{"formula": "MnSiS₄", "sg": "C2/m", "xc": "r2SCAN+rVV10 and HSE06", "static dielectric constant": 15}
{"formula": "titanium niobium oxide (TiNb₃O₆)", "sg": "R3̄", "xc": "r2SCAN+U", "rms displacement along one axis at 298 K (Ti) [Å]": 0.061, "rms displacement along one axis at 298 K (Nb) [Å]": 0.053, "rms displacement along one axis at 298 K (O) [Å]": 0.073}
{"formula": "strontium hafnium tin oxide (Sr₂HfSnO₆)", "sg": "P2₁/c", "case": "at 300 kelvin", "xc": "r2SCAN", "lattice thermal conductivity [W/(m K)]": 4.7, "isotopically pure lattice thermal conductivity [W/(m K)]": 4.7, "lattice thermal conductivity in 100 nm grains [W/(m K)]": 3.4, "lattice thermal diffusivity [mm²/s]": 1.9, "isochoric heat capacity [MJ/(m³ K)]": 2.50, "heat capacity weighted anharmonic linewidth percent of frequency": 2.4}
{"formula": "HfTeO5", "sg": "C2/c", "xc": "r2SCAN", "rms displacement at 298 K (O, a) [Å]": 0.084, "rms displacement at 298 K (O, b) [Å]": 0.081, "rms displacement at 298 K (O, c) [Å]": 0.088}
{"formula": "type-I clathrate Si", "sg": "Pm3̄n", "xc": "r2SCAN", "electronic permittivity": 9.54, "ionic permittivity": 0.01, "refractive index": 3.09, "birefringence": 0.000, "reflectance below the gap": 0.261, "electronic polarisability [Å³ per formula unit]": 4.06, "measured": "Si (cubic, Fd-3m): electronic permittivity 11.7; Si (diamond, Fd-3m): refractive index 3.44 (at 2500 nm)"}
{"formula": "kagome Fe3Sn2", "sg": "R-3m", "xc": "r2SCAN", "vibrational free energy (50 K) [meV/atom]": 29, "vibrational free energy (100 K) [meV/atom]": 25, "vibrational free energy (200 K) [meV/atom]": 5, "vibrational free energy (298 K) [meV/atom]": -25, "vibrational free energy (600 K) [meV/atom]": -163, "vibrational free energy (1000 K) [meV/atom]": -405}
{"formula": "calcium manganese tin oxide (CaMnSnO₄)", "sg": "Imma", "xc": "r2SCAN+U", "vibrational free energy (50 K) [meV/atom]": 60, "vibrational free energy (100 K) [meV/atom]": 59, "vibrational free energy (200 K) [meV/atom]": 49, "vibrational free energy (298 K) [meV/atom]": 32, "vibrational free energy (600 K) [meV/atom]": -58, "vibrational free energy (1000 K) [meV/atom]": -235}
{"formula": "calcium lead uranium oxide (CaPb₂UO₆)", "sg": "P2₁/c", "case": "holes", "xc": "HSE06 with spin–orbit coupling", "highest power factor over relaxation time (300 K) [×10¹⁰ W/(m K² s)]": 10, "highest power factor over relaxation time (600 K) [×10¹⁰ W/(m K² s)]": 23, "highest power factor over relaxation time (900 K) [×10¹⁰ W/(m K² s)]": 28}
{"formula": "AgSbF6", "sg": "Ia-3", "case": "holes", "xc": "HSE06 with spin–orbit coupling", "remark": "The holes are so heavy that they may hop rather than move in bands, which the calculation assumes", "Seebeck coefficient at 900 K (doping 1e+18 per cm³) [μV/K]": 854, "Seebeck coefficient at 900 K (doping 1e+19 per cm³) [μV/K]": 655, "Seebeck coefficient at 900 K (doping 1e+20 per cm³) [μV/K]": 457, "Seebeck coefficient at 900 K (doping 1e+21 per cm³) [μV/K]": 257}
{"formula": "magnesium cadmium oxide (Mg₅CdO₆)", "sg": "C2/m", "case": "holes", "xc": "HSE06 with spin–orbit coupling", "highest power factor over relaxation time (300 K) [×10¹⁰ W/(m K² s)]": 7.0, "highest power factor over relaxation time (600 K) [×10¹⁰ W/(m K² s)]": 20, "highest power factor over relaxation time (900 K) [×10¹⁰ W/(m K² s)]": 33}
{"formula": "samarium thorium sulfide (Sm₂ThS₅)", "sg": "Pnma", "xc": "r2SCAN", "rms displacement at 298 K (S, a) [Å]": 0.091, "rms displacement at 298 K (S, b) [Å]": 0.090, "rms displacement at 298 K (S, c) [Å]": 0.087}
{"formula": "Eu₇Cl₂F₁₂", "sg": "P6̄", "xc": "r2SCAN and HSE06", "static dielectric constant": 10}
{"formula": "BiScTeO₆", "sg": "P3̄1c", "case": "electrons", "xc": "r2SCAN with spin–orbit coupling", "Seebeck coefficient at 900 K (doping 1e+18 per cm³) [μV/K]": -657, "Seebeck coefficient at 900 K (doping 1e+19 per cm³) [μV/K]": -460, "Seebeck coefficient at 900 K (doping 1e+20 per cm³) [μV/K]": -276, "Seebeck coefficient at 900 K (doping 1e+21 per cm³) [μV/K]": -124}
{"formula": "ureyite (NaCrSi₂O₆)", "xc": "r2SCAN+U", "nearest neighbours (Si–O) [Å]": 1.59, "nearest neighbours (Cr–O) [Å]": 1.95, "nearest neighbours (Na–O) [Å]": 2.37}
{"formula": "scandium platinum silicide (Sc₂Pt₃Si₂)", "sg": "Pbam", "xc": "HSE06 with spin–orbit coupling", "undoped conductivity over relaxation time (a, 300 K) [×10¹⁸ per Ω m s]": 23, "undoped conductivity over relaxation time (a, 600 K) [×10¹⁸ per Ω m s]": 24, "undoped conductivity over relaxation time (a, 900 K) [×10¹⁸ per Ω m s]": 25, "undoped conductivity over relaxation time (b, 300 K) [×10¹⁸ per Ω m s]": 49, "undoped conductivity over relaxation time (b, 600 K) [×10¹⁸ per Ω m s]": 51, "undoped conductivity over relaxation time (b, 900 K) [×10¹⁸ per Ω m s]": 53}
{"formula": "Tb₂O₂S", "sg": "P3̄m1", "case": "at 600 kelvin", "xc": "r2SCAN", "median free path (heat carriers) [nm]": 28, "median speed (heat carriers) [km/s]": 2.6, "median lifetime (heat carriers) [ps]": 10}
{"formula": "chalcopyrite LiInSe2", "sg": "I-42d", "xc": "r2SCAN+rVV10 and r2SCAN", "largest longitudinal e [C/m²]": 0.19, "largest longitudinal d [pC/N]": 4.3, "largest shear d [pC/N]": 9.2, "size of hydrostatic d [pC/N]": 0.0, "largest longitudinal g [mV m/N]": 58.9, "largest thickness coupling k2 [%]": 0.7}
{"formula": "gallium selenide (GaSe₂)", "sg": "P1̄", "case": "at 300 kelvin", "xc": "r2SCAN+rVV10", "frequency below which heat is carried in 100 nm grains (50%) [cm-1]": 52, "frequency below which heat is carried in 100 nm grains (90%) [cm-1]": 113}
{"formula": "CuZn₂(AsO₄)₂", "sg": "P1̄", "case": "at 300 kelvin", "xc": "r2SCAN", "median speed (heat carriers along the best direction) [km/s]": 2.1, "median lifetime (heat carriers along the best direction) [ps]": 10}
{"formula": "barium lutetium niobium oxide (Ba₂LuNbO₆)", "sg": "Fm3̄m", "xc": "r2SCAN", "nearest neighbours (Nb–O) [Å]": 2.00, "nearest neighbours (Lu–O) [Å]": 2.20, "nearest neighbours (Ba–O) [Å]": 2.97}
{"formula": "black P", "sg": "Cmce", "case": "at 600 K", "xc": "r2SCAN+rVV10", "cubic forces at classical thermal displacements percent of harmonic": 20, "four phonon percent of heat carrying phonons scattering": 18, "tunnelling percent of conductivity": 0.00}
{"formula": "GeAsP", "sg": "P2₁", "xc": "r2SCAN with spin–orbit coupling", "remark": "The undoped crystal's own electrons and holes change the coefficient by 10 μV/K or more up to 10¹⁸ per cm³ at 900 K, and the second set's often at heavier doping and lower temperature too. Those values hang on the gap, and on giving electrons and holes the same relaxation time. r2SCAN usually makes a gap too narrow. HSE06 gives these bands a gap of 1.42 eV", "undoped carriers of each sign (600 K) [per cm³]": 1.5e+15, "undoped carriers of each sign (900 K) [per cm³]": 1.2e+17}
{"formula": "potassium calcium chloride (KCaCl₃)", "sg": "Pm3̄m", "case": "holes", "xc": "HSE06 with spin–orbit coupling", "Seebeck coefficient at 300 K (doping 1e+18 per cm³) [μV/K]": 730, "Seebeck coefficient at 300 K (doping 1e+19 per cm³) [μV/K]": 532, "Seebeck coefficient at 300 K (doping 1e+20 per cm³) [μV/K]": 334, "Seebeck coefficient at 300 K (doping 1e+21 per cm³) [μV/K]": 144}
{"formula": "Ba₅OSe₄", "sg": "I4", "xc": "r2SCAN and r2SCAN+rVV10", "remark": "signs depend on the cell's orientation", "Pockels coefficient (r51) [pm/V]": 7.03, "Pockels coefficient (r33) [pm/V]": -1.73, "Pockels coefficient (r13) [pm/V]": 0.80, "Pockels coefficient (r41) [pm/V]": -0.40}